First-principles data

Crystal	Space group	Case	Method	Result
Ge2PtS3Se3	-	nanosheet, +1% in-plane biaxial strain	DFT (PBE)	energy relative to the unstrained cell 2.081 meV/atom; mean in-plane stress, positive in tension 0.995 N/m
2H-tin disulfide	-	+1% isotropic strain within the (0001) plane	vdW-DF-cx	energy relative to the unstrained cell 1.888 meV/atom; mean in-plane stress, positive in tension 1.279 GPa
Fe2Ni	No. 164	-2% isotropic strain within the (0001) plane	PET-OMat-S (machine-learned potential)	energy relative to the unstrained cell 9.763 meV/atom; mean in-plane stress, positive in tension -7.005 GPa
In3PAs2	No. 119	(001) plane strained biaxially by +3%, remaining dimensions unchanged	GFN1-xTB (tight binding)	energy relative to the unstrained cell 17.45 meV/atom; mean in-plane stress, positive in tension 3.161 GPa
beta-tridymite SiO2	P63/mmc	-2% uniaxial strain along [1-100]	MACE-MPA-0 (machine-learned potential)	energy relative to the unstrained cell 3.239 meV/atom; uniaxial stress, positive in tension -2.959 GPa
Ta2MoC3	No. 12	ε_[001] = -0.75%, uniaxial	PET-OMat-S (machine-learned potential)	energy relative to the unstrained cell 0.870 meV/atom; uniaxial stress, positive in tension -3.393 GPa
LiNb2AgO6	No. 155	ε_[0001] = +2%, uniaxial	DFT (PBE)	energy relative to the unstrained cell 2.489 meV/atom; uniaxial stress, positive in tension 3.397 GPa
Cd3SeTe2	P3m1	-2.4% uniaxial strain along [0001]	DFT-LDA	energy relative to the unstrained cell 3.247 meV/atom; uniaxial stress, positive in tension -1.301 GPa
Ba2Sn3	Immm	+0.8% biaxial strain in the (010) plane	PET-OMat-S (machine-learned potential)	energy relative to the unstrained cell 0.937 meV/atom; mean in-plane stress, positive in tension 0.497 GPa
MoSeTe	P-3m1	+3% biaxial strain in the (0001) plane	DFT-LDA	energy relative to the unstrained cell 23.45 meV/atom; mean in-plane stress, positive in tension 5.487 GPa
beta-Ga2O3	C2/m	+2.4% biaxial strain in the (001) plane, other dimensions held	MACE-MPA-0+D3(BJ) (machine-learned potential)	energy relative to the unstrained cell 13.77 meV/atom; mean in-plane stress, positive in tension 8.159 GPa
cubic BaSnO3	Pm-3m	-0.5% uniaxial strain along [001]	r2SCAN meta-GGA	energy relative to the unstrained cell 0.332 meV/atom; uniaxial stress, positive in tension -1.283 GPa
CdHgIn2Al2O8	No. 6	-2.4% isotropic strain within the (001) plane	PET-OMAD-S (machine-learned potential)	energy relative to the unstrained cell 10.58 meV/atom; mean in-plane stress, positive in tension -5.999 GPa
ZnSnO3 (zinc metastannate)	No. 12	ε_[010] = -1%, uniaxial	PET-OMat-S (machine-learned potential)	energy relative to the unstrained cell 0.881 meV/atom; uniaxial stress, positive in tension -2.200 GPa
ZB gallium arsenide	-	ε_[111] = -3%, uniaxial	revPBE	energy relative to the unstrained cell 7.896 meV/atom; uniaxial stress, positive in tension -3.482 GPa
SnGe2Si3N8	No. 6	ε_[100] = -1%, uniaxial	SevenNet-0 (machine-learned potential)	energy relative to the unstrained cell 0.617 meV/atom; uniaxial stress, positive in tension -1.578 GPa